[transition-state theory on HSE06-D3(BJ)//r2SCAN+rVV10] a-Ta2O5 with an OH site density of 4.7 sites/nm², reaction O-H* + Ru(tmm)(CO)3 → O-Ru(CO)3(tmm·H)* (Ru(tmm)(CO)3 = tricarbonyl(trimethylenemethane)ruthenium) at a full inhibitor layer of aniline (bound by aniline + OH* → C6H6N* + H2O; 3.9 per nm²), less one molecule per cell,, surface cell area 1.27 nm², p = 10 Pa (remark: not checked against measurements; one patch of a glass that a learned potential made; the slab has a lower form; with estimated vibrations): Arrhenius activation energy of the reaction from the adsorbed state (250 °C) = 1.19 eV, log10 of the rate constant of the reaction from the adsorbed state in s⁻¹ (250 °C) = 0.8, log10 of the reverse rate constant in s⁻¹ (250 °C) = 2.2, log10 of the forward rate per site in s⁻¹, ignoring the reverse reaction (250 °C) = -7.4